{"formula": "zirconium tin oxide ZrSnO4", "sg": "Cmmm", "xc": "hybrid DFT (HSE06)", "calculated minimum vertical gap between the valence and conduction bands [eV]": 3.89, "calculated energy gap including spin-orbit interaction [eV]": 3.89}